oxygen on a monolayer of Ni on Cu(111) | r2SCAN (VASP, four layers) | O adsorption energy at 1/4 ML coverage: -2.82 eV | differential O adsorption energy from 1/4 to 1/2 ML: -1.90 eV | O adsorption energy (θ = 1/2 → 1 ML): -0.351 eV | Φ(1/4 ML) − Φ(clean): 0.79 eV | ω⊥ of adsorbed O at θ = 1/4 ML: 493 1/cm
Be hopping along Si⁰-Si³⁺-O at a Si(111)/SiO2 interface, model E (entry 1: Si-Si 2.33 Å, Si-O-Si 114°) at -1.5% strain with charge +1 | r2SCAN (CP2K, relaxed, mesh: 1, test path: True) | form. energy (ref. atom in c-Si and same-charge host): -0.986 eV | migration energy: 0.534 eV
N hopping along Si²⁺-Si²⁺-CH2(for O) at a Si(110)/SiO2 interface, model A (entry 71: Si-Si 2.34 Å, Si-O-Si 157°) at +4.4% strain | PET-MAD (a learned potential) | hop reaction energy (EFS − EIS): 1.10 eV | migration energy: 2.33 eV
substitutional As on Si site 3 (2 Ge and 2 Si neighbours) in plane 4 of the a-Ti0.50(Si,Ge)0.50/Si0.5Ge0.5 contact (wide sample 3) | a tunnelling model on r2SCAN (VASP, relaxed) | log10(contact resistivity in ohm-cm²): -9.27
Ga for Si in plane 4 (site 1, with 4 Si as neighbours) at a contact of amorphous Ti0.50Si0.50 on Si, sample 11 | r2SCAN (VASP, relaxed) | bulk-to-site segregation energy: -0.887 eV | change in electron Schottky barrier height: 0.448 eV | dopant-induced volume change: 0.797 Å³
oxygen on a monolayer of Rh on Ru(0001) at +4% strain | PET-MAD (a learned potential) | O adsorption energy at 1/4 ML coverage: -3.03 eV | differential O adsorption energy from 1/4 to 1/2 ML: -2.52 eV | O adsorption energy (θ = 1/2 → 1 ML): -1.84 eV | ω⊥ of adsorbed O at θ = 1/4 ML: 443 1/cm
(10-14) GB in Ru with Cl inserted in interstice 2 | DFT-r2SCAN | segregation energy per defect: -3.01 eV | grain boundary excess energy: 0.101 J m-2 | excess volume per unit area: 0.695 Å | specific resistance: 0.6873 fΩ m²
oxygen on Re(0001) at +2% strain | PET-MAD (a learned potential) | O adsorption energy at 1/4 ML coverage: -5.08 eV | differential O adsorption energy from 1/4 to 1/2 ML: -4.87 eV | O adsorption energy (θ = 1/2 → 1 ML): -3.93 eV | ω⊥ of adsorbed O at θ = 1/4 ML: 531 1/cm
In_Si at the a-Ti0.50Si0.50/Si contact (plane 2, site 1, 4 Si neighbours, sample 12) | a tunnelling model on r2SCAN (VASP, relaxed) | log10(contact resistivity in ohm-cm²): -8.90
insertion reaction of BCl with the H3Si–SiH2Cl σ bond | OrbMol (a learned potential, on PBE0 structures) | insertion barrier height: 12.01 kJ/mol | E(products) − E(reactants): -221.00 kJ/mol | S–T splitting of the inserting fragment: 203.64 kJ/mol
O adsorbed on monolayer Ti on Tc(0001) | PET-MAD (a learned potential) | O adsorption energy at 1/4 ML coverage: -6.46 eV | differential O adsorption energy from 1/4 to 1/2 ML: -6.47 eV | O adsorption energy (θ = 1/2 → 1 ML): -5.78 eV | ω⊥ of adsorbed O at θ = 1/4 ML: 522 1/cm
Σ9(114) W GB interstitially co-doped with Si (position 1) and C (position 3) | LDA (SIESTA, on a learned potential's structure, single-ζ) | specific resistance: 1.585 fΩ m²
insertion reaction of SiH2 with the H3C–SnH3 σ bond | OrbMol (a learned potential, on PBE0 structures) | insertion barrier height: 3.27 kJ/mol | E(products) − E(reactants): -252.64 kJ/mol | S–T splitting of the inserting fragment: 95.86 kJ/mol
O2/Nb(110) system at 1/2 ML O precoverage | BEEF-vdW (Quantum ESPRESSO) | O2 dissociation barrier: 0.00 eV | dissociative ΔE_ads of O2: -7.97 eV | electron work function prior to the arrival of O2: 5.16 eV
Se_Si at the a-Ni0.50Si0.50/Si contact (plane 1, site 1, 4 Si neighbours, sample 3) | a tunnelling model on HSE06+SOC | log10(contact resistivity in ohm-cm²): -9.27
O_ads on Mo(110) covered with one monolayer of Tc (strain = -3%) | PET-MAD (a learned potential) | O adsorption energy at 1/4 ML coverage: -4.01 eV | differential O adsorption energy from 1/4 to 1/2 ML: -4.14 eV | O adsorption energy (θ = 1/2 → 1 ML): -3.51 eV | ω⊥ of adsorbed O at θ = 1/4 ML: 499 1/cm